First-principles data

At the DD-r²SCANH level, Al2SnTe (space group I-42d) shows a calculated direct band gap of 1.771 eV.

According to r2SCAN, In2Ga2B4AsP7 (space group P1) (P1 order with 26% unlike pairs) (remark: doubtful: a label or description may not fit the structure that was computed) has a calculated direct band gap of 0.587 eV.